First-principles data

| Formula | Symmetry | Case | Functional | Remark | Result |
|---|---|---|---|---|---|
| monoclinic In$_3$Ga$_2$AlP$_6$ | Cm | - | DFT-r2SCAN | - | average volume per atom 22.9 Å3/atom |
| rhombohedral ordered RuGe$_{0.25}$Si$_{0.75}$ | R3 | +3% biaxial strain in the (0001) plane | DFT-PBEsol | - | strain energy 30.82 meV/atom; mean biaxial stress (tension positive) 11.97 GPa |
| MgCuO2 | Amm2 | - | DFT (LDA) | doubtful: it includes the strain energy of another functional's geometry | E$_{form}$ -1.90 eV/atom |
| monoclinic ordered Sn$_{0.5}$Ge$_{0.5}$O$_2$ | P2$_1$/c | +1.6% biaxial strain in the (001) plane, other dimensions held | DFT-PBEsol | - | mean nearest-neighbor separation 1.939 angstrom; shortest center-to-vertex distance in the Ge coordination polyhedron 1.882 angstrom; longest Ge bond length in the first coordination shell 2.007 angstrom |